AM05 run on rhombohedral InF₃ (indium(III) fluoride) in R3̄c finished: average electron effective mass = 0.49 mₑ
DFT (LDA) run on monoclinic ZrCl₄ (zirconium(IV) chloride) in P2/c, [001], [010] shear strain component = +1.2% finished: average electron effective mass = 2.21 mₑ
DFT-PBEsol run on tetragonal Ge₂N₄Si in I4̄2d, (001) biaxial strain, ε = +1% finished: average electron effective mass = 0.31 mₑ
AM05 run on monoclinic zirconium dioxide, (001) biaxial strain, ε = +0.75% (remark: doubtful) finished: average electron effective mass = 1.61 mₑ
LAK run on rhombohedral In₃O₁₂Sc₂Y₃ in R3 finished: average electron effective mass = 0.43 mₑ
DFT-PBE run on GeSi2O6 in C2, +1.5% biaxial strain in the (100) plane finished: average electron effective mass = 0.55 mₑ
DFT-PBE run on monoclinic HfMg₄O₈Si in C2/m, P = 4 GPa finished: average electron effective mass = 0.43 mₑ
DFT (LDA) run on h-boron nitride, uniaxial [112̄0] strain of +0.8% finished: average electron effective mass = 0.44 mₑ
GFN1-xTB (tight binding) run on anatase (titania), -3% biaxial strain in (100), no Poisson relaxation (remark: doubtful) finished: average electron effective mass = 0.94 mₑ; vs expt.: unstrained TiO2 (anatase, I41/amd): electron mass 1 m_e (approximate)
DFT-PBEsol run on rhombohedral Li₈PbO₆ (octalithium plumbate) in R3̄, P = 2.5 GPa finished: average electron effective mass = 0.70 mₑ
r2SCAN+D3(BJ) run on orthorhombic SiSe₂ (silicon diselenide) in Ibam, uniaxial [001] strain of -2.4% finished: average electron effective mass = 0.70 mₑ
PW91 run on monoclinic ordered Hf₀.₂₅Ti₀.₇₅O₂ in Cm (remark: doubtful) finished: average electron effective mass = 2.32 mₑ
DFT (r2SCAN) run on tetragonal MgHfO₃ (magnesium hafnate) in P4mm finished: average electron effective mass = 0.43 mₑ
DFT-PBEsol run on orthorhombic Pb₂ZrTiO₆ (PZT 50/50) in Pmm2, +1.5% axial strain along [100] at fixed cross-section (remark: doubtful) finished: average electron effective mass = 1.01 mₑ
DFT-PBE run on Cd3ZnSe4 in P21 finished: average electron effective mass = 0.08 mₑ
DFT-PBE run on Ba2SnZrO6 in P4/mmm finished: average electron effective mass = 0.32 mₑ
DFT-PBEsol run on cubic Cs₂I₆KSb in Fm3̄m finished: average electron effective mass = 0.36 mₑ
PBE+D3(BJ) run on AgAlTe2 in I-42d, +0.75% biaxial strain in the (001) plane finished: average electron effective mass = 0.12 mₑ
DFT (r2SCAN) run on orthorhombic SnCP₂H₅I₃ in Amm2 finished: average electron effective mass = 0.33 mₑ
AM05+U run on tetragonal ordered CdSe₀.₄Te₀.₆ in I4̄m2 finished: average electron effective mass = 0.05 mₑ
DFT-PBEsol run on BeCd2MgSe4 in Pmm2 finished: average electron effective mass = 0.13 mₑ
DFT (LDA) run on tetragonal KLiTe in P4/nmm, +3% biaxial strain in (001), no Poisson relaxation finished: average electron effective mass = 0.23 mₑ
WC run on rutile germania, uniaxial [100] strain of +0.8% finished: average electron effective mass = 0.19 mₑ
r2SCAN+D3(BJ) run on Ga2NbSbO8 in Cm, on the lattice of Al2NbSbO8 finished: average electron effective mass = 0.49 mₑ
GLLB-SC run on trigonal ordered In₀.₅Al₀.₅Sb in P3m1, +2% axial strain along [112̄0] at fixed cross-section finished: average electron effective mass = 0.06 mₑ
DFT-PBEsol run on monoclinic C₆GeSi₅ in Cm, with the lattice vectors of PbSi₅C₆ finished: average electron effective mass = 0.30 mₑ
DFT-PBE run on ordered HfS₁.₅Se₀.₅, freestanding sheet finished: average electron effective mass = 0.41 mₑ
AM05 run on brannerite cadmium metavanadate, (010) biaxial strain, ε = +3% finished: average electron effective mass = 1.63 mₑ
rSCAN run on HfSnO4 in Cmmm, -1% uniaxial strain along [010] finished: average electron effective mass = 0.36 mₑ
DFT (LDA) run on Ga4Al4NP7 in Cm (remark: doubtful: the gap is so narrow that the bands may be inverted) finished: average electron effective mass = 0.17 mₑ
rev-vdW-DF2 run on GeBiSbS4 in R3m, +2% biaxial strain in the (0001) plane (remark: doubtful: the gap is so narrow that the bands may be inverted) finished: average electron effective mass = 0.77 mₑ
r2SCAN+rVV10 run on orthorhombic Cd₅SSe₃Te in Imm2 finished: average electron effective mass = 0.10 mₑ